Formula  Symmetry  Case  Theory  Remark  Result  lab value
4H-SiC  P6₃mc, no. 186  Si-site Sc (ScSi), k configuration on the Si sublattice, M(q = 0) = 1 μ_B, M(q = -1) = 0 μ_B  HISS  this method missed its lab check  charge-state transition level (0/-) referenced to the VBM 0.70 eV; charge-state transition level (0/-) under the CBM 2.98 eV  SiC (6H, P63mc): defect level above the valence band 0.24 eV (for Sc, acceptor, first of two levels, thermal ionisation energy)
zircon-type HfSiO₄  -  O monovacancy (VO), M_tot = 0 μ_B at q = 0, M_tot = 1 μ_B at q = -1  HSE06 hybrid DFT  one charge is never the lowest (negative U)  charge-state transition level (0/-) referenced to the VBM 6.41 eV; charge-state transition level (0/-) under the CBM 0.83 eV  -
wurtzite GaN  -  In–vacancy defect pair (InGa–VN), M_tot = 0 μ_B at q = +3, M_tot = 1 μ_B at q = +2  HISS  this method missed its lab check  charge-state transition level (3+/2+) referenced to the VBM 0.46 eV; charge-state transition level (3+/2+) under the CBM 3.60 eV  -
Si-I  -  H–O defect pair (Hᵢ–Oᵢ), global-minimum configuration found for each charge state  r2SCAN meta-GGA  -  charge-state transition level (+/-) referenced to the VBM 0.47 eV; pressure dependence of the (+1/-1) level above E_V, d(E_T − E_V)/dP -16 meV/GPa; ∂(E_CBM − ε(+1/-1))/∂P -1 meV/GPa  -
N_ad on the S-terminated surface of free-standing monolayer MoSSe (Janus 2H)  -  -  HSE06 hybrid DFT  the same atoms are lower as another defect; such values missed their lab check  charge-state transition level (+/0) referenced to the VBM 0.75 eV; charge-state transition level (+/0) under the CBM 1.35 eV; defect level ε(+1/0) with respect to the vacuum level -5.32 eV; charge-state transition level (0/-) referenced to the VBM 1.60 eV; charge-state transition level (0/-) under the CBM 0.50 eV; defect level ε(0/-1) with respect to the vacuum level -4.46 eV  -
substitutional defect Sn_S in an unsupported 2H-WS₂ sheet one monolayer thick  -  -  rev-vdW-DF2  such values missed their lab check  charge-state transition level (-/2-) referenced to the VBM 2.32 eV; charge-state transition level (-/2-) under the CBM -0.46 eV; defect level ε(-1/-2) with respect to the vacuum level -3.61 eV  -
wurtzite AlN  P63mc  P on Al's site, in its lowest form at each charge  HSE06 hybrid DFT  not checked against measurements  charge-state transition level (0/2-) referenced to the VBM 4.71 eV; pressure dependence of the (0/-2) level above E_V, d(E_T − E_V)/dP 24 meV/GPa; ∂(E_CBM − ε(0/-2))/∂P 19 meV/GPa  -
monoclinic ZrO₂  P2₁/c, no. 14  Zr-site Ni (NiZr)  r2SCAN with HSE06 band edges  less sure for a partly filled d or f shell; the host's gap may be too narrow; this method missed its lab check  charge-state transition level (2+/0) referenced to the VBM 0.90 eV; charge-state transition level (2+/0) under the CBM 4.31 eV; charge-state transition level (0/-) referenced to the VBM 1.53 eV; charge-state transition level (0/-) under the CBM 3.68 eV; charge-state transition level (-/2-) referenced to the VBM 1.88 eV; charge-state transition level (-/2-) under the CBM 3.33 eV  -
phosphorus substituting for sulfur in a free-standing black-phosphorus-like puckered SnS monolayer  -  -  r2SCAN+rVV10 with spin–orbit coupling  an unsure charge correction; such values missed their lab check  charge-state transition level (2+/+) referenced to the VBM -0.48 eV; charge-state transition level (2+/+) under the CBM 2.27 eV; defect level ε(+2/+1) with respect to the vacuum level -5.44 eV  -
monoclinic ordered Hf₀.₅Zr₀.₅O₂  Pc, no. 7  N interstitial defect (Nᵢ), atomically ordered alloy, global-minimum geometry for each charge state q  HSE06 hybrid DFT  not checked against measurements  charge-state transition level (0/-) referenced to the VBM 2.66 eV; pressure dependence of the (0/-1) level above E_V, d(E_T − E_V)/dP -16 meV/GPa; ∂(E_CBM − ε(0/-1))/∂P 27 meV/GPa  -
free-standing 2H-WSe₂ monolayer with an adsorbed Bi atom  -  -  r2SCAN+rVV10  the carrier is lower when delocalised; such values missed their lab check  charge-state transition level (0/-) referenced to the VBM 2.07 eV; charge-state transition level (0/-) under the CBM -0.36 eV; defect level ε(0/-1) with respect to the vacuum level -3.28 eV  -
monoclinic HfO₂  -  Hf-site Ta (TaHf), global-minimum configuration found for each charge state  r2SCAN meta-GGA  not checked against measurements  charge-state transition level (+/0) referenced to the VBM 3.86 eV; pressure dependence of the (+1/0) level above E_V, d(E_T − E_V)/dP 18 meV/GPa; ∂(E_CBM − ε(+1/0))/∂P -13 meV/GPa  -